{"compound": "cubic NaPd2H", "space_group": "Fd-3m, cubic", "method": "MACE-MPA-0 (machine-learned potential)", "bulk modulus B [GPa]": 68}
{"compound": "In4AlPSb4", "space_group": "I-4m2", "method": "PET-OMAD-S (machine-learned potential)", "bulk modulus B [GPa]": 46}
{"compound": "orthorhombic LiTlCl2", "space_group": "Cmcm, orthorhombic", "method": "HSE", "bulk modulus B [GPa]": 21}
{"compound": "trigonal Ti3NiCu8", "space_group": "P-3m1, trigonal", "method": "PET-OMat-S (machine-learned potential)", "bulk modulus B [GPa]": 128}
{"compound": "LaZnGa2", "space_group": "R-3m", "method": "HSE", "bulk modulus B [GPa]": 68}
{"compound": "orthorhombic WVC2", "space_group": "Amm2, orthorhombic", "method": "GGA-PBEsol", "bulk modulus B [GPa]": 350}
{"compound": "rhombohedral Li3Ba2SrP3", "space_group": "R32, rhombohedral", "method": "GAM", "bulk modulus B [GPa]": 34}
{"compound": "Ag4SnBi", "space_group": "P4/mmm", "method": "PET-OMat-S (machine-learned potential)", "bulk modulus B [GPa]": 64}
{"compound": "IrSbP", "space_group": "P21/c", "method": "GGA-PBEsol", "bulk modulus B [GPa]": 168}
{"compound": "tetragonal ordered AlP0.25As0.75", "space_group": "P-4m2, tetragonal", "method": "PET-OMat-S (machine-learned potential)", "bulk modulus B [GPa]": 71}
{"compound": "tetragonal TiCrRu2Ir4", "space_group": "P4/mmm, tetragonal", "method": "GGA-PBEsol", "bulk modulus B [GPa]": 330}
{"compound": "Sr5Mg3Ge4", "space_group": "P-43m", "method": "GGA-PBEsol", "bulk modulus B [GPa]": 35}
{"compound": "tetragonal Al2SnS", "space_group": "I-42d, tetragonal", "method": "GGA-PBEsol", "bulk modulus B [GPa]": 56}
{"compound": "tetragonal Ga4PAsSb2", "space_group": "P-4m2, tetragonal", "method": "GGA-PBEsol", "bulk modulus B [GPa]": 60}
{"compound": "Ag2CdZn3Al2S8", "space_group": "P1", "method": "GGA-PBEsol", "bulk modulus B [GPa]": 73}
{"compound": "tetragonal TaMo5Ir2", "space_group": "P-4m2, tetragonal", "method": "MACE-MPA-0 (machine-learned potential)", "bulk modulus B [GPa]": 256}
{"compound": "cubic LiTiPtGa", "space_group": "F-43m, cubic", "method": "MACE-MPA-0 (machine-learned potential)", "bulk modulus B [GPa]": 149}
{"compound": "AlIn3O6", "space_group": "R3", "method": "SevenNet-0 (machine-learned potential)", "bulk modulus B [GPa]": 160}
{"compound": "tetragonal CsAgBr2", "space_group": "P4/mmm, tetragonal", "method": "GGA-PBEsol", "bulk modulus B [GPa]": 21}
{"compound": "tetragonal RhNiCuAl3", "space_group": "P4mm, tetragonal", "method": "HSE", "bulk modulus B [GPa]": 164}
{"compound": "tetragonal MnFeZnAl3", "space_group": "I4/mmm, tetragonal", "method": "PET-OMat-S (machine-learned potential)", "remark": "doubtful: it relaxed to a cell whose proportions differ from the given one's by over 8%", "bulk modulus B [GPa]": 123}
{"compound": "monoclinic Nb3Ge5As", "space_group": "C2, monoclinic", "method": "GGA-PBEsol", "bulk modulus B [GPa]": 156}
{"compound": "cubic NiAlAs", "space_group": "F-43m, cubic", "method": "LDA", "bulk modulus B [GPa]": 138}
{"compound": "tetragonal MoAg8", "space_group": "I4/mmm, tetragonal", "method": "SevenNet-l3i5 (machine-learned potential)", "bulk modulus B [GPa]": 95}